Calculated properties

At the DFT-HSE06 level, the O 1s level in α-gallium sesquioxide (R-3c) shows a binding energy from the valence band top of 526.78 eV.